Computed values

| Formula | Space group | Case | Functional | Remark | Result |
|---|---|---|---|---|---|
| monoclinic Ba2 Eu1 Pd4 Sr1 Zn4 | C2/m, #12 | - | PBEsol | - | Sr–neighbour distance averaged over the 12 closest atoms 3.197 Å; Eu–neighbour distance averaged over the 12 closest atoms 3.168 Å |
| orthorhombic B1 Ni3 | Cmcm, #63 | (100) face, 5.4-Å-thick slab | LDA | doubtful: it includes the strain energy of another functional's geometry | surface energy 3.20 J/m2 |
| BaSnO2 | Pmmn | - | MACE-MPA-0 (machine-learned potential) | - | E<sub>f</sub> -2.06 eV per atom |
| orthorhombic Co5 Nb5 Pt1 Ru1 | Imm2, #44 | - | PBEsol | - | E<sub>f</sub> -0.15 eV per atom |
| orthorhombic B3 N2 P1 | C222, #21 | neutral N-on-P antisite, 24-site supercell, all Δμ = 0 relative to the elemental phases | PET-MAD-S 1.6+D3(BJ) (machine-learned potential) | - | defect formation enthalpy ΔH<sub>f</sub> -2.65 eV |
| monoclinic Cu2 In1 Pd8 | C2/m, #12 | - | r2SCAN+SOC | - | electronic density of states near the Fermi level (within about 0.4 eV) 0.861 states/eV per atom |
| W3VS7Se | P3m1 | Sb substituting for Se, 1 in 4 | rVV10 | - | electronic density of states near the Fermi level (within about 0.4 eV) 0.258 states/eV per atom; spin polarisation of the electronic states near the Fermi level -18.21 %; net μ<sub>spin</sub> per cell 3.03 μB; max. atomic spin moment m<sub>s</sub> 0.744 μB |
| tetragonal As2 Pd1 Y1 | P4/nmm, #129 | (101) face, 11.1-Å-thick slab | PBEsol | - | WF 4.61 eV |
| ScPo | P63/mmc | - | r2SCAN | - | computed VBM–CBM gap 0.00 eV |
| GeP | - | neutral Ge-on-P antisite in a sheet, 48-atom cell, P-rich | PBEsol | doubtful: a missing or small moment may come from starting with too little spin, or none | defect formation enthalpy ΔH<sub>f</sub> 1.25 eV |
| rhombohedral P1 Sr2 | R-3m, #166 | (10-11) face, 11.2-Å-thick slab | r2SCAN+SOC | - | electronic density of states near the Fermi level (within about 0.2 eV) 0.449 states/eV per atom |
| MgYPt2 | - | (110) film, about 7 Å thick | PBEsol | doubtful | electronic density of states near the Fermi level (within about 0.2 eV) 0.301 states/eV per atom |
| orthorhombic Hg1 I1 N1 O3 | Pnma, #62 | neutral Cu interstitial defect, 48-site supercell, all Δμ = 0 relative to the elemental phases | r2SCAN+D3(BJ) | - | defect formation enthalpy ΔH<sub>f</sub> 1.29 eV |
| monoclinic Cr1 Fe1 O6 Sr4 | C2/m, #12 | - | r2SCAN | not the ground state; doubtful: the cell and its end members may not have kept one structure | enthalpy of mixing ΔH<sub>mix</sub> from the Immm end members Sr<sub>2</sub>FeO<sub>3</sub> and Sr<sub>2</sub>CrO<sub>3</sub> 17.55 meV/atom |
| Ba3FeSn2O9 | P-3m1 | - | PBEsol | - | net spin moment 0.27 Bohr magnetons per atom |
| orthorhombic Ba1 O8 Sr3 | Fmmm, #69 | - | LDA | doubtful: it includes the strain energy of another functional's geometry | enthalpy of mixing ΔH<sub>mix</sub> from the Immm end members SrO<sub>2</sub> and BaO<sub>2</sub> 9.150 meV/atom |